Calculated properties

Pd9Zr5P7 [Amm2]
functional: r2SCAN
B0: 157 GPa

CdCu2Rb2Cl6 [C2/m]
functional: r²SCAN+rVV10
distance between the nearest copper and chlorine atoms: 2.22 Å
distance between the nearest cadmium and chlorine atoms: 2.61 Å
distance between the nearest rubidium and chlorine atoms: 3.29 Å

C16H19ClFN [P-1]
functional: r²SCAN+rVV10
formation energy: -0.16 eV per atom

Co2YLaSi4 [Pm]
functional: r2SCAN
distance between the nearest cobalt and silicon atoms: 2.25 Å
distance between the nearest yttrium and silicon atoms: 2.92 Å
distance between the nearest lanthanum and silicon atoms: 3.00 Å

SnGa2La8 [C2/m]
functional: r2SCAN
number of 4p electrons per gallium atom in filled states: 2.0
DOS-weighted average of E − EF over occupied Ga 4p states: -1.37 eV
number of 5s electrons per tin atom in filled states: 1.4
DOS-weighted average of E − EF over occupied Sn 5s states: -7.10 eV
number of 5p electrons per tin atom in filled states: 2.8
DOS-weighted average of E − EF over occupied Sn 5p states: -1.88 eV

CrCaF6 [Fm-3m]
functional: r²SCAN+U
distance between the nearest chromium and fluorine atoms: 1.82 Å
distance between the nearest calcium and fluorine atoms: 2.25 Å

GaAuIrLa2 [P21/m]
functional: r2SCAN
C_abs/V of a small sphere in water (400–700 nm): 17 μm²/μm³
C_abs/V of a small sphere in water (700–1350 nm): 6.2 μm²/μm³

Ba2Au3Al [Pmm2]
functional: r2SCAN
average QTAIM charge of Ba: 1.31 e
average QTAIM charge of Au: -1.21 e
average QTAIM charge of Al: 1.02 e